Crystal; Method; Remark; Result
KTaO₃/AgNbO₃ interface, pseudomorphic on SrTiO₃(001); a dielectric-dependent hybrid with spin–orbit coupling; this method failed a lab check: barrier for electrons; conduction band discontinuity ΔE_c (positive if higher in AgNbO₃) -0.572 eV
In0.25Ga0.75As0.375P0.625/GaAs on GaAs(001); HSE06 with spin–orbit coupling; -; "conduction band discontinuity ΔE_c (positive if higher in GaAs) -0.106 eV; valence band discontinuity ΔE_v (positive if higher in In₀.₂₅Ga₀.₇₅As₀.₃₇₅P₀.₆₂₅) -0.224 eV; calculated bandgap of In₀.₂₅Ga₀.₇₅As₀.₃₇₅P₀.₆₂₅ 1.634 eV; calculated bandgap of GaAs 1.304 eV"